Computed values

1. V_O–2F complex near the interface of a-La₂O₃ on a-SiO₂, 0.5 Å from interface 1 on the amorphous La₂O₃ side: TASK (remark: one site in one model; shallow levels aren't counted) stable defect charge at EF − EV = 0, with EV that of a-La₂O₃ 0.00 e, stable charge state with the Fermi level at the conduction band minimum of a-La₂O₃ -2 e